According to HSEsol, a (110)-oriented tetragonal YScAgCu surface (P4mm) (9.5 Å film) has a calculated band gap Eg of 0.00 eV. According to DFT-HSE06, hexagonal WRu₅ (P-62m) has a calculated band gap Eg of 0.00 eV. At the HSE12 level, a (001)-oriented orthorhombic MnAl₂Ge surface (Cmcm) (15.7 Å film) shows a calculated band gap Eg of 0.00 eV. At the DFT-r2SCAN level, a (001)-oriented orthorhombic HfCrAl₄ surface (Pmma) (19.7 Å film) shows a calculated band gap Eg of 0.00 eV. At the DFT-PBEsol level, a (010)-oriented monoclinic CdGePAs surface (Cc) (4.1 Å film) shows a calculated band gap Eg of 1.07 eV. At the HISS+SOC level, monoclinic ordered Cd₀.₂₅Zn₀.₇₅Te (Cm) shows a calculated band gap Eg of 1.93 eV. According to optPBE-vdW, InGa2As2Sb (Cm) has a calculated band gap Eg of 0.00 eV. According to r²SCAN+rVV10, monoclinic La₂Pt₂NiPd₇ (C2/m) has a calculated band gap Eg of 0.00 eV. According to N12-SX, the (010) surface of Si (P21/m) (3.8 Å film, hydrogen-capped) has a calculated band gap Eg of 3.85 eV. In the lab, bulk Si (diamond structure, Fd-3m) shows a band gap of 1.1 eV (0 K). At the DFT-HSE06 level, the (100) surface of Cs2SrSn2S4 (C2/m) (7.9 Å film) shows a calculated band gap Eg of 2.36 eV. At the DFT-HSE06 level, a (010)-oriented monoclinic Ba₂PdPH surface (P2₁/m) (6.6 Å film) shows a calculated band gap Eg of 1.39 eV. At the DFT-HSE06 level, orthorhombic ordered GeSe₀.₅Te₀.₅ (Pmc2₁) shows a calculated band gap Eg of 1.03 eV. At the BLYP level, cubic Ba₂LaRhO₆ (Fm-3m) shows a calculated band gap Eg of 0.00 eV. At the HSE12+SOC level, a (110)-oriented tetragonal Ti₂TaGe surface (P4/mmm) (9.4 Å film) shows a calculated band gap Eg of 0.00 eV. According to BEEF-vdW, a sheet of Sb2CrS6 (C2/m) (1 layer) has a calculated band gap Eg of 0.00 eV. At the DFT-r2SCAN level, the (10-11) surface of Ta3In2Se6 (R32) (5.0 Å film) shows a calculated band gap Eg of 0.00 eV. At the DFT-HSE06 level, rhombohedral ordered Sc₂Si₁.₅Ge₀.₅O₇ (R-3m) shows a calculated band gap Eg of 5.46 eV. According to DFT-HSE06, the (0001) surface of Sr3Bi2 (R-3c) (10.8 Å film) has a calculated band gap Eg of 0.48 eV. At the DFT-HSE06 level, a (100)-oriented tetragonal SnZn₂Sb₂ surface (I4cm) (4.2 Å film) shows a calculated band gap Eg of 0.00 eV. According to DFT-HSE06, rhombohedral Mo₆Ni₇ (R-3m) has a calculated band gap Eg of 0.00 eV. According to DFT (LDA), a (010)-oriented monoclinic ordered In₀.₂Ga₀.₆Al₀.₂P surface (Cm) (7.8 Å film) has a calculated band gap Eg of 1.26 eV. According to DFT-HSE06, the (001) surface of Ba2AgO4 (I4/mmm) (12.9 Å film) has a calculated band gap Eg of 0.00 eV. According to DFT-PBEsol, the (110) surface of La2CoPtGe4 (Amm2) (6.1 Å film) has a calculated band gap Eg of 0.00 eV. According to r²SCAN+D3(BJ)-ATM, cubic MgScZrIr (F-43m) has a calculated band gap Eg of 0.00 eV.